[r2SCAN] NbMoN3 (space group No. 63), (001)-oriented surface: surface energy per unit area = 1.4 J/m²
[r2SCAN] Hf6Pd16Al7 (space group Fm-3m), (111) surface: surface energy per unit area = 1.8 J/m²